* AgHg2GaS4 [Pmn21, no. 31]: r2SCAN+rVV10 elastic shear modulus 16 GPa, elastic modulus 44 GPa